First-principles data

| compound | space group | system | theory | remark | result |
|---|---|---|---|---|---|
| β-Ga2O3 | C2/m | F on O's site next to Zn on Ga's site, charge +1, spin 1/2, on the Ga site with 4 O at a mean 1.84 Å and the O site with 3 Ga at a mean 1.91 Å, about C1 symmetry, nucleus: Ga with 6 O at 1.92 to 2.07 Å, 2.03 Å from the atom with the most spin | r²SCAN on HSE06 geometries | the isotropic part lacks core polarization; in a test radical the isotropic part was over 25% off the all-electron value | A_iso(⁶⁹Ga) -48.0 MHz; dipolar hyperfine coupling T(⁶⁹Ga) (A∥ = A_iso + 2T) -0.32 MHz |
| oxygen vacancy (V_O) in amorphous indium zinc oxide with In:Zn = 1:1 | - | - | HISS | a learned potential made the glass; not checked against measurements; some of its traps are shallow in r2SCAN, and may ionise in a larger cell | σ over samples of E(+2/0), each charge state at its most stable site 0.10 eV |
| Aurivillius-phase strontium bismuth tantalum oxide | Cmc21 | substitutional Ir impurity at the Bi site | HSE06 hybrid DFT | - | Ir–O nearest-neighbour bond length for charge +6 1.67 angstrom; off-center distance of the Ir dopant, charge state +6 1.28 angstrom; Ir–O nearest-neighbour bond length for charge +4 1.66 angstrom; off-center distance of the Ir dopant, charge state +4 0.58 angstrom; Ir–O nearest-neighbour bond length for charge +3 1.69 angstrom; off-center distance of the Ir dopant, charge state +3 0.64 angstrom |
| V_O+Cl near the interface of the HfO2/SiO2/Si(001) stack | - | 0.1 Å into the amorphous SiO2 from interface 1, the upper (001) face of silicon against SiO2 | HSE06 hybrid DFT | one site in one model; shallow levels aren't counted; the passivant doesn't stay bonded at the defect; its depth differs with its charge | equilibrium charge state for any Fermi level position in the Si gap -1 e |
| initially bare 4H-SiC(11-20) after adsorption of 18.6 F per nm² | - | removal of one surface atom as SiF4(g), surface unit cell of 1.07 nm² | r²SCAN+rVV10 | not checked against measurements; a rebuilt layer, which a real surface needn't reach; an upper bound | energy cost of removal at the easiest site found, with any ligands abstracted from the surface 1.16 eV |
| the reaction CH3CH2OH* → CH3CH2O* + H* on Mo(110) precovered with 2.3 acac per nm² | - | 1.75 nm² cell, acac: acetylacetonate | harmonic transition-state theory on optB88-vdW//rev-vdW-DF2 | the same calculation in rev-vdW-DF2 missed its lab check on clean surfaces' barriers; the layer has a lower arrangement that the search missed; the barrier may be too high, as the path starts above the reactants' lowest state | log10(k_f/s⁻¹) at 200 °C 8.2; log10(k_f/s⁻¹) at 300 °C 9.1; log10(k_f/s⁻¹) at 400 °C 9.7; 300 °C reverse rate constant per site at unit coverages, log10(k/s⁻¹) -3.8 |
| pristine Cu(111) | - | surface Cu atom (bonded to 9 Cu, and to O of the adsorbate; 0.1 Å above the adsorbate-free surface's top heavy atom; one of 2 alike) beside the adsorbed product of the step OH* → O* + H* (earlier: OH is adsorbed alone), surface coverage 1.14 nm⁻² | r²SCAN+rVV10 | the product may have lower forms | min. Cu-Cu bond distance 2.47 angstrom; d_max(Cu–Cu) 2.66 angstrom; surface–adsorbate Cu–O bond length 1.86 angstrom |
| an O vacancy with added H near the interface of Al2O3 on cation-terminated In0.5Ga0.5As(001) | - | 0.1 Å into the In0.5Ga0.5As from interface 1, the upper cation-terminated (001) face of In0.5Ga0.5As against Al2O3 | HISS | one site in one model; the passivant doesn't stay bonded at the defect; not checked against measurements | binding energy of H relative to a free H atom (positive if bound), charge state +1 before and after binding 3.14 eV; binding energy of H relative to a free H atom (positive if bound), charge state 0 before and after binding 1.52 eV; binding energy of H relative to a free H atom (positive if bound), charge state -1 before and after binding 3.54 eV; H BE w.r.t. isolated atom (Fermi level at In0.5Ga0.5As VB maximum, positive = bound) 2.87 eV; binding energy relative to an isolated H atom with the Fermi level at midgap of In0.5Ga0.5As (positive = bound) 2.46 eV; binding energy with respect to free atomic hydrogen for a Fermi level at the In0.5Ga0.5As conduction-band edge (positive means favourable) 2.04 eV |
| SiO2(101) (α-cristobalite, 4.9 single silanols/nm²) | - | band of the bend of OH bonded to Hf and Si (one mode per cell) at the reacting site after the step Hf-O-H* + ZnEt2 → Hf-O-ZnEt* + C2H6 (earlier: HfCl4 binds at O-H and loses Cl as HCl, then H2O replaces the grafted group's Cl with OH, releasing HCl (three times)), 1.6 nm² supercell | r²SCAN+rVV10 | such values missed their lab check in r2SCAN+rVV10; the product may have lower forms | harmonic frequency ω 1012 1/cm |
| bare AlN(10-10) | - | N atom (in C8H24N4Ta; bonded to 2 C and Ta, and to Al of the surface; one of 2 alike) of reacted Ta(NMe2)5 (split into C8H24N4Ta (on Al and N) and C2H6N (on Al)), coverage 0.59 per nm² | r²SCAN on r²SCAN+rVV10 geometries | other products may be lower | ground-state q_Bader(N) -1.38 e; atoms-in-molecules (AIM) charge on N with the core vacancy present and its charge counted -1.27 e; increase in the adsorbate's Bader electron population with the core hole (an overestimate of the charge transfer) 0.20; full span of initial-state N 1s XPS shifts within the set of like atoms (highest − lowest) 0.11 eV |
| wurtzite zinc oxide | P63mc | Sn–H complex (Sn_Zn–H_i), most stable geometry for each charge state | DD-r²SCAN | not checked against measurements | lowest eigenvalue of the elastic dipole tensor in charge state +1, with the Fermi level at the VBM (positive for lattice expansion) 11.3 eV; intermediate principal double-force moment of the defect (elastic dipole, positive = expansive), charge +1, Fermi level at the top of the valence band 12.8 eV; maximum principal elastic dipole, charge +1, E_F − E_VBM = 0 (positive for expansion) 18.1 eV |
| vanadium | Im-3m | F–vacancy complex, vacancies in thermal equilibrium, HF and H2 partial pressures of 1 bar each, neglecting compound formation | r2SCAN meta-GGA | not checked against measurements; run without spin, though r2SCAN would give the crystal moments | log10 of the equilibrium concentration of dissolved F in atoms per host atom at 100 °C -25.2; log10 of the equilibrium concentration of dissolved F in atoms per host atom at 400 °C -15.7; log10 of the equilibrium concentration of dissolved F in atoms per host atom at 800 °C -11.2 |
| a shorted capacitor of wurtzite AlN (0001) between Al(111) electrodes | - | 8 cation planes thick, fcc Al strained to fit the film, abrupt single-domain model, polarized from bottom to top, with one N vacancy in the layer of cation plane 6 from the bottom, one per 58 Å², neutral cell | RPBE on r²SCAN+rVV10 geometries | not checked against measurements; an electrode reconstructed | energy of vacancy formation (uncorrected, N2 reservoir at 0 K) 4.67 eV |
| rutile germanium dioxide | P42/mnm | Y incorporated on the Ge sublattice (Y_Ge), charge +1, spin 1, about C2v symmetry, nucleus: O with 2 Ge at 1.82 Å and 1 Y at 2.11 Å, 2.88 Å from the atom with the most spin, mean of 2 alike | PBEsol on HSE06 geometries | not a gapped ground state in this method | ¹⁷O isotropic hyperfine coupling constant -1.08 MHz; ¹⁷O anisotropic HFCC A_aniso (A∥ = A_iso + 2A_aniso) -1.74 MHz; atomic spin population (Voronoi partitioning) 0.025 electrons |
| reaction Al(iPr-amd)(C2H5)* → Al(iPr-amd)* + C2H5* on Al-terminated NiAl(100) | - | iPr-amd: N,N'-diisopropylacetamidinate | RPBE//rev-vdW-DF2 | the barrier may be far too high, as the top wasn't joined to the reactant; no saddle, as the path falls straight to the products | E_max(proposed path) − E(adsorbed reactant) 0.20 eV |
| otherwise H-terminated Si(110) | - | band of the Ge-Si stretch of SiH bonded to two Cl and Ge (one mode per cell) at the reacting site after the step SiHCl3(g) → SiHCl2* + Cl* (at two bonded surface atoms (bare Ge and bare Ge)), 1.3 nm² supercell | GGA-PBEsol | the product may have lower forms | harmonic frequency ω 321 1/cm |